Simulation summary

* Mn(SO4)F in C2/c: r2SCAN meta-GGA total magnetic moment per atom 0.00 μB per atom
* Ti2Sb in I4/mmm: DFT (PBE) total magnetic moment per atom 0.00 μB per atom
* Mg2In2Se5 in P-3m1: r2SCAN+rVV10 total magnetic moment per atom 0.00 μB per atom
* NaSiH3 in R3m: r2SCAN meta-GGA total magnetic moment per atom 0.00 μB per atom
* BaPbMgF6 in I4mm: HSE06 hybrid DFT total magnetic moment per atom 0.00 μB per atom
* Li2CrF4 in I-4: r2SCAN+U total magnetic moment per atom 0.57 μB per atom
* orthorhombic lithium gallium disulfide: r2SCAN meta-GGA total magnetic moment per atom 0.00 μB per atom
* CoPtRh2O6 in R3: r2SCAN+U (remark: the magnetic order is undecided) total magnetic moment per atom 0.00 μB per atom
* K2AgPdCl6 in Fm-3m: r2SCAN+rVV10 total magnetic moment per atom 0.06 μB per atom
* LiSr2ReH6 in Fm-3m: DFT (PBE) total magnetic moment per atom 0.00 μB per atom
* Rh8Hg2Cd3Sn3 in Pm-3m: r2SCAN meta-GGA total magnetic moment per atom 0.00 μB per atom
* NaZn2InTe4 in I-42m: r2SCAN meta-GGA total magnetic moment per atom 0.00 μB per atom
* Rb3CrMn2P3 in Cmme: r2SCAN+rVV10 total magnetic moment per atom 0.00 μB per atom
* ZnBe5O6 in Pmn2_1: r2SCAN meta-GGA total magnetic moment per atom 0.00 μB per atom
* NbMo3Co3 in P-6m2: r2SCAN+rVV10 total magnetic moment per atom 0.26 μB per atom
* KBaPaO4 in P4/mmm: r2SCAN meta-GGA total magnetic moment per atom 0.00 μB per atom
* B2 cobalt monoaluminide: r2SCAN meta-GGA total magnetic moment per atom 0.00 μB per atom
* lithium zinc thiophosphate in I-4: r2SCAN+rVV10 total magnetic moment per atom 0.00 μB per atom
* Ba2MnSbO6 in I4/mmm: r2SCAN meta-GGA total magnetic moment per atom 0.40 μB per atom
* ScHf3Ni2 in Fmm2: DFT (PBE) total magnetic moment per atom 0.00 μB per atom
* cesium cadmium trichloride in P4/mmm: r2SCAN+rVV10 total magnetic moment per atom 0.00 μB per atom
* AgCuFe2Te4 in Pm: r2SCAN meta-GGA total magnetic moment per atom 0.00 μB per atom
* kröhnkite-type Na2Cd(SO4)2·2H2O: r2SCAN+rVV10 total magnetic moment per atom 0.00 μB per atom
* ScNi4Au in F-43m: r2SCAN meta-GGA (remark: the magnetic order is undecided) total magnetic moment per atom 0.20 μB per atom